Calculations on a surface Mo atom (bonded to 2 O and 10 Mo, and to O of the adsorbate; 1.1 Å below the adsorbate-free surface's top heavy atom) beside reacted SiMe3(OMe) (split into C3H9Si (on O) and CH3O (on Mo)) on Mo(110) surface with a 1/2 ML (2×1) oxygen overlayer in threefold sites (coverage 0.89 per nm²) with RPBE ΔSCF on r²SCAN+rVV10 geometries (remark: its lab check passed, but had no case like this; other products may be lower) yield a core-level Mo 3d5/2 binding energy (from the Fermi level, calibrated to one measured line) of 228.31 eV and a core-level Mo 3d5/2 binding-energy shift (relative to the substrate's own line) of 0.41 eV.